Formula	Space group	System	Method	Remark	Result
F4̄3m GaAs(110)/F4̄3m InP(100) junction, fit 2	-	-	r2SCAN+rVV10	-	work of separation 0.803 J/m²; shortest distance across 2.34 Å; interface dipole 1.01 eV
hexagonal YZnGe	P6₃/mmc, no. 194	(112̄8) slab	r2SCAN	-	surface energy 1.30 J/m²
tetragonal NaPd₄Cd₈	I4/mmm, no. 139	-	r2SCAN	-	volume 19.7 Å³ per atom
P4₂/mnm SnO₂(100)/Fd3̄m Ge(110) junction	-	-	r2SCAN+rVV10	-	work of separation 1.56 J/m²; shortest distance across 1.82 Å; interface dipole 1.07 eV
monolayer WTe₂ stacked on monolayer PdSe₂	-	-	r2SCAN+rVV10 with HSE06 band edges	-	electron barrier from the lower sheet into the upper 0.0300 eV
I-4 BAsO4(100) on Fm-3m BaSe(100)	-	-	r2SCAN+rVV10 with HSE06 band edges	-	valence offset (film less substrate) -4.81 eV; conduction offset (film less substrate) -0.729 eV
P6₃mc ZnO(101̄0) covered by I4/mmm Ba₄As₂O(001)	-	-	r2SCAN+rVV10 with HSE06 band edges	-	valence offset (film less substrate) 1.88 eV; conduction offset (film less substrate) 0.493 eV
Cmcm ScGe(001)/Pmc2₁ AlGaN₂(010) [wurtzite (10-10)] contact	-	-	r2SCAN+rVV10 with HSE06 band edges	this method failed a lab check: a barrier's change between two metals on one substrate	electron barrier 1.79 eV; hole barrier 2.59 eV